formula, symmetry, system, method, result, lab value
trigonal WVS₃Se, "P3m1, trigonal", cell parameters taken from WMoS₃Se, rVV10, density of electronic states g(E) within roughly 0.4 eV on either side of the Fermi level 0.247 states/eV per atom; spin polarization near E_F -31.63 %; maximum atom-resolved spin moment 0.758 Bohr magnetons, -
orthorhombic Mo₂CrN₃, "Cmc2₁, orthorhombic", -, AM05, density of electronic states g(E) within roughly 0.4 eV on either side of the Fermi level 0.629 states/eV per atom, -
trigonal TiMo₂N₃, "P3̄m1, trigonal", -, DFT (PBE), density of electronic states g(E) within roughly 0.4 eV on either side of the Fermi level 0.401 states/eV per atom; modulus of rigidity (Hill average) 218.0 GPa; Young's modulus (Voigt–Reuss–Hill average) 533.6 GPa; single-crystal elastic constant C11 540.2 GPa; single-crystal elastic constant C12 172.3 GPa; single-crystal elastic constant C13 194.6 GPa, -
hexagonal Mo₃TaS₈, "P6̄m2, hexagonal", -, PBE+D3(BJ), density of electronic states g(E) within roughly 0.4 eV on either side of the Fermi level 0.175 states/eV per atom, -
tetragonal NaNb₄O₅F, "P4/mmm, tetragonal", +2% biaxial strain parallel to (001), AM05, density of electronic states g(E) within roughly 0.4 eV on either side of the Fermi level 0.248 states/eV per atom, -
tetragonal InAgO, "P4̄2m, tetragonal", -, DFT (r2SCAN), density of electronic states g(E) within roughly 0.4 eV on either side of the Fermi level 0.184 states/eV per atom, -
monoclinic PtCu₅Sn₆, "C2/m, monoclinic", "(001) plane strained biaxially by +3%, remaining dimensions unchanged", DFT (PBE), density of electronic states g(E) within roughly 0.4 eV on either side of the Fermi level 0.357 states/eV per atom, -
trigonal W₅MoN₆, "P3m1, trigonal", +2.25% [0001]/[11̄00] shear strain, DFT (PBEsol), density of electronic states g(E) within roughly 0.4 eV on either side of the Fermi level 0.659 states/eV per atom; strain energy per atom 1.016 meV atom⁻¹; shear stress 1.276 GPa, -
rhombohedral Mo₆Cr₇, "R3̄m, rhombohedral", -, DFT (LDA), density of electronic states g(E) within roughly 0.4 eV on either side of the Fermi level 1.168 states/eV per atom, -
monoclinic Co₃Ni₃Sn₄S₄, "Cm, monoclinic", -0.8% biaxial strain parallel to (001), DFT (r2SCAN), density of electronic states g(E) within roughly 0.4 eV on either side of the Fermi level 0.565 states/eV per atom, -
monoclinic Nb₂TiWO₈, "Cm, monoclinic", uniaxial strain ∥ [001]: +1.5%, DFT (PBEsol), density of electronic states g(E) within roughly 0.4 eV on either side of the Fermi level 0.334 states/eV per atom; uniaxial normal stress (compression negative) 2.262 GPa, -
HfTi2W3N6, P3m1, "+2% biaxial strain in the (0001) plane, other dimensions held", DFT (r2SCAN), density of electronic states g(E) within roughly 0.4 eV on either side of the Fermi level 0.386 states/eV per atom; strain energy per atom 17.42 meV atom⁻¹; average in-plane stress (tensile positive) 13.46 GPa, -
rhombohedral Li₂Pd₃SeO₈, "R3̄m, rhombohedral", -, PBE+rVV10L, density of electronic states g(E) within roughly 0.4 eV on either side of the Fermi level 0.472 states/eV per atom, -
MnHg, Pm-3m, -, DFT (PBE), density of electronic states g(E) within roughly 0.4 eV on either side of the Fermi level 0.581 states/eV per atom; maximum atom-resolved spin moment 3.444 Bohr magnetons, "ordered moment 3.7 μB (powder, for Mn, neutron diffraction)"
orthorhombic V₆O₇F₅, "Amm2, orthorhombic", "Amm2-ordered, unlike-pair fraction 43%", WC, density of electronic states g(E) within roughly 0.4 eV on either side of the Fermi level 0.443 states/eV per atom; spin polarization near E_F 91.75 %; maximum atom-resolved spin moment 1.583 Bohr magnetons, -
monoclinic Pt₃Pd₂Ni₃Si₄, "Pm, monoclinic", -, DFT (PBE), density of electronic states g(E) within roughly 0.4 eV on either side of the Fermi level 0.212 states/eV per atom, -
monoclinic Pd₂Se₃S, "Pc, monoclinic", pressure: 3 GPa, DFT (PBE), density of electronic states g(E) within roughly 0.4 eV on either side of the Fermi level 0.555 states/eV per atom, -
orthorhombic Hf₃Ti₂NbN₆, "Amm2, orthorhombic", -, DFT (PBE), density of electronic states g(E) within roughly 0.4 eV on either side of the Fermi level 0.375 states/eV per atom, -
monoclinic HfZr₆VN₈, "P2/m, monoclinic", -, DFT (PBEsol), density of electronic states g(E) within roughly 0.4 eV on either side of the Fermi level 0.360 states/eV per atom; spin polarization near E_F 5.95 %; maximum atom-resolved spin moment 1.029 Bohr magnetons, -
tetragonal LuCu₄Al₈, "I4/mmm, tetragonal", "(001) plane strained biaxially by +1%, remaining dimensions unchanged", DFT (r2SCAN), density of electronic states g(E) within roughly 0.4 eV on either side of the Fermi level 0.246 states/eV per atom; strain energy per atom 2.288 meV atom⁻¹; average in-plane stress (tensile positive) 2.701 GPa, -
monoclinic Zr₂CN, "C2/m, monoclinic", -, revPBE, density of electronic states g(E) within roughly 0.4 eV on either side of the Fermi level 0.283 states/eV per atom, -
CSi7, Pm, -, DFT (PBE), density of electronic states g(E) within roughly 0.4 eV on either side of the Fermi level 0.058 states/eV per atom, -
rhombohedral CoAl, "R3̄m, rhombohedral", spin polarization neglected, DFT (LDA), density of electronic states g(E) within roughly 0.4 eV on either side of the Fermi level 1.115 states/eV per atom, -
monoclinic Zr₇NiSi₈, "Pm, monoclinic", -, rSCAN, density of electronic states g(E) within roughly 0.4 eV on either side of the Fermi level 0.421 states/eV per atom, -